DFT results

Calculations on AlBNP (space group P3m1) (+1.5% biaxial strain in the (0001) plane, other dimensions held) with r2SCAN yield an E_strained − E_unstrained of 7.160 meV per atom and an average in-plane stress (tensile positive) of 6.673 GPa. With PET-OMAD-S (machine-learned potential), we obtain for HfSnSi2O8 (space group No. 12) (remark: without LO-TO splitting) a highest Γ-point phonon frequency of 841 cm⁻¹.